Calculated properties

hybrid DFT (HSE06) gives SrAcO2I (I4mm) a G$_{Hill}$ of 14.60 GPa, a Young's modulus (Voigt–Reuss–Hill average) of 38.17 GPa, an elastic tensor component C$_{11}$ of 90.74 GPa, an elastic tensor component C$_{12}$ of 23.63 GPa, an elastic tensor component C$_{13}$ of 14.13 GPa and an elastic tensor component C$_{33}$ of 39.16 GPa. DFT (r2SCAN) gives ordered Cd$_{0.5}$Zn$_{0.5}$Se (#31) a G$_{Hill}$ of 21.57 GPa, a Young's modulus (Voigt–Reuss–Hill average) of 57.57 GPa, a VRH Poisson's ratio of 0.334, a polycrystalline longitudinal sound velocity of 3.979 km s⁻¹, a polycrystalline transverse sound velocity of 1.986 km s⁻¹ and a Debye temperature from elastic constants of 225.4 K. MACE-MPA-0 (machine-learned potential) gives Fe2NiPt4In (Fmmm) a G$_{Hill}$ of 66.87 GPa, a Young's modulus (Voigt–Reuss–Hill average) of 179.3 GPa, a highest Gamma-point phonon wavenumber of the calculated cell of 210.2 cm⁻¹, a ΔH$_{mix}$ relative to Fe$_{3}$Pt$_{4}$In (Pmmm) and Ni$_{3}$Pt$_{4}$In (Pmmm) of -25.54 meV per atom, a VRH Poisson's ratio of 0.340 and a polycrystalline longitudinal sound velocity of 4.318 km s⁻¹. PET-OMat-S (machine-learned potential) predicts that Ta3NbP4 (Imm2) has a G$_{Hill}$ of 124.6 GPa, a Young's modulus (Voigt–Reuss–Hill average) of 308.6 GPa, a VRH Poisson's ratio of 0.239, a polycrystalline longitudinal sound velocity of 6.068 km s⁻¹, a polycrystalline transverse sound velocity of 3.555 km s⁻¹ and a Debye temperature from elastic constants of 465.7 K. PET-OMat-S (machine-learned potential) gives Ni$_{4}$Co$_{2}$PdPt$_{5}$ (#44) a G$_{Hill}$ of 89.21 GPa, a Young's modulus (Voigt–Reuss–Hill average) of 232.0 GPa, a highest Gamma-point phonon wavenumber of the calculated cell of 234.2 cm⁻¹, a VRH Poisson's ratio of 0.300, a polycrystalline longitudinal sound velocity of 4.580 km s⁻¹ and a polycrystalline transverse sound velocity of 2.448 km s⁻¹. PET-OMat-S (machine-learned potential) gives GaAlHf$_{8}$Ge$_{2}$B$_{4}$ (#44) a G$_{Hill}$ of 70.64 GPa, a Young's modulus (Voigt–Reuss–Hill average) of 175.6 GPa, a highest Gamma-point phonon wavenumber of the calculated cell of 618.1 cm⁻¹, a VRH Poisson's ratio of 0.243, a polycrystalline longitudinal sound velocity of 4.521 km s⁻¹ and a polycrystalline transverse sound velocity of 2.635 km s⁻¹. PET-OMat-S (machine-learned potential) gives SnAl$_{3}$Cu$_{12}$ (#187) a G$_{Hill}$ of 46.00 GPa, a Young's modulus (Voigt–Reuss–Hill average) of 122.8 GPa, a highest Gamma-point phonon wavenumber of the calculated cell of 284.7 cm⁻¹, a ΔH$_{mix}$ relative to Cu$_{3}$Sn (P63/mmc) and Cu$_{3}$Al (P63/mmc) of 17.93 meV per atom, a VRH Poisson's ratio of 0.335 and a polycrystalline longitudinal sound velocity of 4.894 km s⁻¹. DFT (r2SCAN) gives Rb2KNaCu2As2 (Pm) a G$_{Hill}$ of 8.10 GPa, a Young's modulus (Voigt–Reuss–Hill average) of 21.45 GPa, a highest Gamma-point phonon wavenumber of the calculated cell of 279.6 cm⁻¹, a ΔH$_{mix}$ relative to RbKCuAs (Ama2) and RbNaCuAs (Ama2) of -4.639 meV per atom, a VRH Poisson's ratio of 0.325 and a polycrystalline longitudinal sound velocity of 2.891 km s⁻¹. MACE-MPA-0 (machine-learned potential) gives La2Pt3PdSn2 (P3m1) a G$_{Hill}$ of 38.99 GPa, a Young's modulus (Voigt–Reuss–Hill average) of 102.2 GPa, an elastic tensor component C$_{11}$ of 165.2 GPa, an elastic tensor component C$_{12}$ of 89.15 GPa, an elastic tensor component C$_{13}$ of 53.92 GPa and an elastic tensor component C$_{33}$ of 114.7 GPa. SevenNet-l3i5 (machine-learned potential) gives BaPd2Ag4 (I4/mmm) a G$_{Hill}$ of 25.51 GPa, a Young's modulus (Voigt–Reuss–Hill average) of 69.79 GPa, an elastic tensor component C$_{11}$ of 121.5 GPa, an elastic tensor component C$_{12}$ of 93.28 GPa, an elastic tensor component C$_{13}$ of 54.10 GPa and an elastic tensor component C$_{33}$ of 146.8 GPa. MACE-MPA-0 (machine-learned potential) predicts that Zr6Ti12O (R-3m) has a G$_{Hill}$ of 29.52 GPa, a Young's modulus (Voigt–Reuss–Hill average) of 81.49 GPa, an elastic tensor component C$_{11}$ of 154.3 GPa, an elastic tensor component C$_{12}$ of 111.3 GPa, an elastic tensor component C$_{13}$ of 79.83 GPa and an elastic tensor component C$_{33}$ of 169.0 GPa. SevenNet-l3i5 (machine-learned potential) gives BiAsTe$_{3}$ (#11) a G$_{Hill}$ of 6.10 GPa, a Young's modulus (Voigt–Reuss–Hill average) of 16.50 GPa, a VRH Poisson's ratio of 0.352, a polycrystalline longitudinal sound velocity of 2.064 km s⁻¹, a polycrystalline transverse sound velocity of 0.987 km s⁻¹ and a Debye temperature from elastic constants of 100.7 K. PET-OMAD-S (machine-learned potential) gives Sc4SnSbTe2 (P2/m) a G$_{Hill}$ of 38.72 GPa, a Young's modulus (Voigt–Reuss–Hill average) of 97.69 GPa and a VRH Poisson's ratio of 0.262. PET-MAD-S 1.6 (machine-learned potential) gives In$_{3}$Au$_{7}$ (#165) a G$_{Hill}$ of 13.96 GPa, a Young's modulus (Voigt–Reuss–Hill average) of 39.79 GPa, an elastic tensor component C$_{11}$ of 108.0 GPa, an elastic tensor component C$_{12}$ of 75.37 GPa, an elastic tensor component C$_{13}$ of 75.64 GPa and an elastic tensor component C$_{33}$ of 130.0 GPa. PET-MAD-S 1.6 (machine-learned potential) predicts that CrBaO$_{4}$ (#63) has a G$_{Hill}$ of 13.89 GPa, a Young's modulus (Voigt–Reuss–Hill average) of 37.78 GPa, a VRH Poisson's ratio of 0.359, a polycrystalline longitudinal sound velocity of 4.018 km s⁻¹, a polycrystalline transverse sound velocity of 1.882 km s⁻¹ and a Debye temperature from elastic constants of 241.3 K. hybrid DFT (HSE06) gives LiYS2 (R-3m) a G$_{Hill}$ of 29.99 GPa, a Young's modulus (Voigt–Reuss–Hill average) of 75.15 GPa, a VRH Poisson's ratio of 0.253, a polycrystalline longitudinal sound velocity of 5.258 km s⁻¹, a polycrystalline transverse sound velocity of 3.024 km s⁻¹ and a Debye temperature from elastic constants of 366.8 K.